Computed values

Crystal & Space group & System & Method & Remark & Result \\
\hline
bare GaN(10-10) & - & N atom (bonded to 2 C and Sn, and to Ga of the surface; one of 2 alike) of intact adsorbed Sn(NMe2)4, coverage 1.01 per nm² & r2SCAN ΔSCF on r2SCAN+rVV10 geometries & not checked against measurements & N 1s core-level shift (CLS) referenced to N with 2 C and one Sn as bonded neighbors in the isolated Sn(NMe2)4 molecule 0.17 eV; N 1s BE shift (initial-state only, vs. N bound to 2 C and Sn in TDMASn gas) 1.56 eV; final-state contribution to the N 1s core-level shift vs. N bonded to 2 C and Sn in gas-phase Sn(NMe2)4 -1.39 eV \\
cyclo-C(CH2CH3)CH2CH2CHCH adsorbed on the Al/Ru-terminated RuAl(110) surface & - & - & rev-vdW-DF2 & this method missed its lab check & E_f (vs. CH4(g), H2(g)) 4.69 eV \\
amorphous TiSi2O6 & - & one HCl molecule & rev-vdW-DF2 on r2SCAN+rVV10 geometries & not checked against measurements; a learned potential made the glass; for the intact gas, which may also react with the glass; in some cells counted from a lower form of the glass & solution energy at the most stable site (relative to the free gas, negative if bound, median of 5 cells) -0.42 eV \\
silver at the Σ3 (111) coherent twin boundary with a [1-10] tilt axis in fcc rhodium & - & taking the place of rhodium atoms, 3.2 solute atoms per square nanometre & r²SCAN & - & smallest distance between an silver atom and any rhodium atom 2.70 angstrom; Ag solute Bader net charge 0.06 e; normal expansion relative to the clean grain boundary 0.06 angstrom \\
reaction of MoCl5(g) with 5/8 Si2H6(g) to give Mo(s), 5/4 SiCl4(g) and 15/8 H2(g) & - & - & r2SCAN+rVV10//rev-vdW-DF2 & this method missed its lab check, putting depositions too far uphill & E_elec(products) − E_elec(reactants) -3.46 eV; free energy of reaction, ΔG_r, at 200 °C and a partial pressure of 1 bar for each gas -4.10 eV; free energy of reaction, ΔG_r, at 300 °C and a partial pressure of 1 bar for each gas -4.21 eV; free energy of reaction, ΔG_r, at 400 °C and a partial pressure of 1 bar for each gas -4.33 eV \\
amorphous In-Ga-Zn oxide (In:Ga:Zn = 3:2:1) & - & O atom (neighbours Zn at 2.09 Å (which has 4 O), In at 2.10 Å (7 O), In at 2.13 Å (5 O), In at 2.14 Å (6 O); 3.76 Å from the defect) at interstitial H (charge -1; as H on metal; nearest metals Zn at 1.7 Å, Zn at 1.8 Å, Ga at 3.1 Å, Zn at 3.1 Å and Ga at 3.2 Å) & HSE06 ΔSCF on r2SCAN geometries & not checked against measurements; a learned potential made the glass; usually not the lowest form at this charge; without the cell's charged background, about 0.2 eV higher per unit of positive charge & O 1s core-level shift (CLS) from the mean O binding energy in the pristine film -0.80 eV \\
aqueous Mo-O scission with HF as the etching species (MoO2(OH)-OMoO2OH cluster for MoO3) & - & explicit solvation by 4 further H2O, 1 mol dm⁻³ etchant, mechanism in which the metal first coordinates the new ligand & ωB97M-V/SMD//B3LYP-D4 & this method missed its lab check; the metal has fewer neighbors than in many solids, so may react far more easily than its film; the metal may hold too few waters; ωB97M-V's barriers on metals are below measured ones; forms with a further bridge, which can be much lower, were left out & Gibbs free energy barrier at 25 °C (largest rise from the reactants or any preceding minimum) 55.1 kJ/mol; decadic logarithm of the Eyring–Polanyi rate per bond in s⁻¹ at 25 °C with etchant at 1 mol dm⁻³ 3.1 \\
hexagonal La2O3 & P-3m1 & N on O's site next to Sr on La's site, charge +3, at a 4-fold site of O, C1 but nearly Cs symmetry, local vibrational mode: the 3rd highest of 3, mostly of atoms other than the defect's N & HSE06 at r2SCAN's lattice & its lab check passed, but had no case like this & harmonic wavenumber ν̃ 676 cm⁻¹ \\
β-Ga2O3 & C2/m, monoclinic & In_{Ga}–F_{O} pair, charge +1, on the Ga site with 6 O at 1.94 to 2.07 Å and the O site with 3 Ga at 1.84 to 1.94 Å, atom: F with 2 Ga at 1.93 to 2.19 Å and 1 In at 2.23 Å, part of the defect & HSE06 ΔSCF on r2SCAN geometries & such values missed their lab check, which had only other elements & F 1s binding energy minus that of fluorine substituting for oxygen in charge state +1 0.12 eV \\
gaseous GaMe2(OMe) & - & name: methoxodimethylgallium & binary-encounter-Bethe (BEB) theory on Hartree-Fock orbitals with an ωB97M-V threshold & not checked against measurements & total electron-impact ionization cross section at 10 eV 0.0291 Å² \\
amorphous multicomponent oxide with In, Ga and Zn cations in a mole ratio of 2:3:1 & - & Ga atom (neighbours O at 1.81, 1.83, 1.83 and 1.84 Å; nearest metal In at 2.94 Å; 3.94 Å from the defect) at an O vacancy (charge +2; the missing O was bonded to 1 In and 2 Ga; nearest metals Ga at 2.2 Å, In at 2.2 Å, Ga at 2.8 Å, Zn at 3.0 Å and In at 3.1 Å) & HSE06 ΔSCF on r2SCAN geometries & not checked against measurements; a learned potential made the glass; without the cell's charged background, about 0.2 eV higher per unit of positive charge & Ga 2p core-level shift (CLS) from the mean Ga binding energy in the pristine film -0.22 eV \\
an O dangling bond (backed by one Si) with added OH near the interface of SiO2 on Si(001) (model 2) & - & 3.8 Å into the amorphous SiO2 from interface 2 & HISS & one site in one model; its depth differs with its charge; the site was built around H, so may be tight; a lower structure may be missing; not checked against measurements & OH removal energy to a free OH radical with E_F at the silicon valence-band maximum 1.81 eV; OH-radical binding energy, positive if bound, Fermi level at the gap center of Si 1.11 eV; binding energy of OH relative to the free radical (positive = bound), Fermi energy at the Si conduction band edge 0.40 eV \\
HfO2-on-GaN heterostructure with (0001) substrate orientation & - & O vacancy (charge +2; 2.5 Å into the amorphous HfO2 from the interface at the Ga face (0001) of GaN; nearest its centre are O at 2.1 Å, O at 2.1 Å and O at 2.3 Å) in a stack & PBEsol on HSE06 geometries & atoms' shifts narrowly missed their lab check; one small model of the interface & initial-state O 1s BE shift due to the defect for the atom with the lower of 2 distinct values 2.6 Å from its center 0.29 eV; initial-state contribution to the defect-induced O 1s binding-energy shift ΔE_B of an individual atom 2.6 Å from the defect center (algebraically higher of 2 distinct shifts at that distance) 0.41 eV; defect-induced O 1s core-level binding-energy shift without final-state effects, for an individual atom 2.7 Å from the defect centre 0.37 eV; defect-induced O 1s core-level binding-energy shift without final-state effects, for an individual atom 3.0 Å from the defect centre 0.47 eV; defect-induced Hf 4f core-level binding-energy shift without final-state effects, for an individual atom 3.0 Å from the defect centre 0.18 eV; defect-induced Hf 4f core-level binding-energy shift without final-state effects, for an individual atom 3.3 Å from the defect centre 0.21 eV \\
intermediate in aqueous HF etching of the Si-N bond of Si(OH)3-NHSiH3, a silicon nitride cluster model & - & 1 further explicit water, etchant at 1 mol/L, associative path; at this point: adduct & ωB97M-V/SMD//B3LYP-D4 & - & Si-N WBO (bond to leaving group) 0.41; central Si atomic charge (IAO) 1.91 e; partial charge on the leaving nitrogen from intrinsic atomic orbital analysis -0.94 e; Wiberg bond order of the new Si–F bond 0.52 \\
amorphous ternary oxide containing indium and gallium in a mole ratio of 1 to 2 & - & H atom (neighbours Ga at 1.69 Å (which has 4 O), In at 1.91 Å (5 O); nearest O at 2.41 and 2.56 Å) at interstitial H (charge -1; as H on metal; nearest metals Ga at 1.7 Å, In at 1.9 Å, Ga at 3.1 Å, Ga at 3.2 Å and In at 3.2 Å) & LAK on r2SCAN geometries & such values missed their lab check, which had only other elements; a learned potential made the glass; usually not the lowest form at this charge; includes a lasting rearrangement of the glass & electric quadrupole coupling constant C_Q of the ²H nucleus 0.081 MHz; asymmetry η_Q of the quadrupole coupling tensor 0.14 \\
reaction Al(CH3CH(CH2)CH3)3* + Ni(tmeda)Cl2* → Al(CH3CH(CH2)CH3)3Cl* + Ni(tmeda)Cl* on Al-terminated NiAl(100) & - & tmeda: tetramethylethylenediamine & rev-vdW-DF2 & this method missed its lab check; only an estimate, as no saddle converged & E_act vs. separately adsorbed reactants 1.44 eV \\
(001)-oriented CaTiO3/CaZrO3 perovskite superlattice & - & alternating 1 and 1 cation planes, zero stress & LDA & not checked against measurements & energy measured from the phase-separated perovskites 0.5 CaTiO3 + 0.5 CaZrO3 76.8 meV per formula unit \\
diamond cubic Si & Fd-3m & Pt on Si's site next to Sn on Si's site, charge 0, atom: Si with 3 Si at 2.32 to 2.36 Å and 1 Pt at 2.33 Å, 2.3 Å from the defect & PBEsol ΔSCF on r2SCAN geometries & such values missed their lab check; the ground state's spin is unsure; one k-point can split like atoms by about 0.3 eV; the frozen core may make Si's shifts 10 to 20% too large & Si 2p binding energy shift with respect to the pristine bulk -0.58 eV \\
H interstitial defect in the vicinity of the orthorhombic Hf0.5Zr0.5O2(100)/a-Al2O3 interface & - & 6.5 Å on the Hf0.5Zr0.5O2 (orthorhombic) side of interface 1, bonded to 1 oxygen at charge +1 but to 1 hafnium and 1 zirconium at charge -1 & HSE & one site in one model; the H stays a proton, with its electrons on the stack's own atoms & total spin magnetisation in charge state 0 1 μB; H–O bond length, the shortest bond of the H atom, in charge state 0 0.973 angstrom; IAO atomic charge of H for the defect in charge state 0 0.36 e; highest Hirshfeld atomic spin density, on Zr, q = 0 0.40 μB \\
bare zinc-blende ZnS(110) & - & Br atom (bonded to Zn of the surface; accepting an H bond from S) of reacted HBr (split into Br (on Zn) and H (on S)), at a coverage of 0.82/nm² & r2SCAN ΔSCF on r2SCAN+rVV10 geometries & its lab check passed, but had no case like this; other products may be lower & Br 3d5/2 binding energy (referenced to the vacuum level of the adsorbate-free surface, calibrated to one measured line) 73.63 eV \\
GaAs(110), with one OH on each top Ga and one H on each top As & - & band of the bend of OH bonded to Ga (mixed with the rock of CH3 bonded to Si; the lower in wavenumber of 2 such; 2 modes per cell) at the reacting site after the step O-H* + SiMe3(NMe2) → O-SiMe3* + HNMe2, 1.4 nm² cell & r2SCAN+rVV10 & the product may have lower forms & contribution of the assigned motion to the band 78 % \\
ScAl & Pm-3m & Ta migration by the vacancy mechanism, on Al's site, paired with a vacancy of Al & optB86b-vdW on r2SCAN geometries & not checked against measurements; the whole cell distorts, so it may depend on the cell's size; an upper bound; activation energies built on it missed their lab check & migration energy for three-dimensional diffusion 2.68 eV; highest saddle-point energy for solute jumps, relative to the most stable solute–vacancy pair 2.14 eV \\
a-InGaZnO4 at a low density of 5.53 g/cm³ & - & Zn atom (bonded to 4 O; 3.47 Å from the defect) at an O vacancy with one H 4.3 Å away (charge +1; as H on metal; the missing O was bonded to 3 Ga and 1 Zn; the metals nearest to the vacant site are Ga at 2.1 Å, Zn at 2.2 Å, Ga at 2.4 Å, Ga at 2.5 Å and Ga at 3.1 Å) & HSE06 on r2SCAN geometries & such values missed their lab check; a learned potential made the glass; the structure isn't a minimum in HSE06; the sign means little, as η is near 1 & zinc-67 quadrupolar coupling C_Q -19.4 MHz \\
bare m-HfO2(-111) & - & reaction SiH4 → SiH3* + H* (dissociative adsorption), cell area 1.31 nm² & rev-vdW-DF2//r2SCAN+rVV10 & r2SCAN+rVV10 missed its lab check on barriers; a higher saddle may lie on the way & E_act (adsorbed reactants → TS) 0.18 eV; TS energy relative to isolated reactants -0.38 eV; barrier ΔE‡ to the back reaction 0.19 eV; effective barrier (largest climb from any state to a later one along the reaction path) 0.18 eV \\